Calculated properties

Q: What does PBEsol + SOC give for L12 Ir3Ta (Pm-3m)?
A: The ρ(300 K) is 9.8 μΩ·cm.

Q: What does DFT (r2SCAN) give for LaNi2Si2 (I4/mmm)?
A: The energy below which phonons contribute half of the electrical resistivity at 77 K is 12 meV.

Q: What does r2SCAN+rVV10 and r2SCAN give for Ba2InSe5Sm (Cmc2_1)?
A: The maximum longitudinal piezoelectric modulus e is 0.21 C m⁻², the largest longitudinal piezoelectric charge coefficient is 4.9 pC/N, the max. shear d coefficient is 9.1 pC/N, the magnitude of the hydrostatic piezoelectric coefficient dh is 3.1 pC/N, the highest longitudinal piezoelectric coefficient g is 41.3 mV m/N and the (k_t²)_max is 0.6 %.

Q: What does DFT (r2SCAN) give for ZrCu2Zn (Fm-3m)?
A: The resistivity temperature coefficient α at room temperature is 0.35 % per K, the 77 K resistivity is 3.9 μΩ·cm, the 8 nm wire resistivity at room temperature along the best of three axes is 34 μΩ·cm, the current-weighted average electron MFP ⟨ℓ⟩ at room temperature is 7.8 nm, the Drude lifetime τD at room temperature is 12 fs and the electronic thermal conductivity κe at room temperature estimated using the Wiedemann-Franz law is 36 W/(m K).

Q: What does DFT (r2SCAN) give for Ca2O8Pt3 (R-3m) (at 600 K)?
A: The phonon frequency at which cumulative κ_lat reaches 50% of the total is 67 cm⁻¹ and the phonon frequency at which cumulative κ_lat reaches 90% of the total is 172 cm⁻¹.

Q: What does DFT (r2SCAN) give for BiCa2O6Sb (R3)?
A: The εs is 18.0.

Task: estimate the DFT (r2SCAN) result for the F 1s core level of GdZrF7 (P21) (reference: LiF, in space group 225).
Answer: core-level binding energy shift -0.14 eV, initial-state shift 0.68 eV and relaxation contribution to the binding energy shift -0.82 eV

Task: estimate the DFT (r2SCAN) result for magnesium oxide (at 300 K).
Answer: median free path of the heat carriers 43 nm, v_median of heat-carrying phonons 5.9 km s⁻¹ and median relaxation time τ of the heat carriers 6.1 ps

Q: What does DFT (r2SCAN) give for O6Sb2Sn (P-31m)?
A: The frequency of the strongest IR mode is 533 cm⁻¹, the maximum IR mode intensity is 2032 km/mol, the sum of infrared (IR) band intensities is 7379 km/mol and the highest polar longitudinal optical phonon frequency is 664 cm⁻¹.

Q: What does DFT (r2SCAN) give for BeCdP4Sn2 (I-4)?
A: The ΔE_hull is 28 meV/atom, the E_coh is 3.33 eV per atom, the ρ is 4.44 g/cm³ and the energy of formation including the spin-orbit interaction is -0.210 eV per atom.

Task: estimate the r2SCAN+rVV10 result for platinum diselenide (R-3m).
Answer: one-dimensional rms displacement of Pt atoms at 0 K 0.030 Å and one-dimensional rms displacement of Se atoms at 0 K 0.039 Å

Q: What does r2SCAN + SOC give for hole carriers in monoclinic lanthanum phosphate?
A: The Seebeck coefficient (1e+18 cm⁻³ doping, 600 K) is 764 μV/K, the Seebeck coefficient (1e+19 cm⁻³ doping, 600 K) is 566 μV/K, the Seebeck coefficient (1e+20 cm⁻³ doping, 600 K) is 368 μV/K and the Seebeck coefficient (1e+21 cm⁻³ doping, 600 K) is 180 μV/K.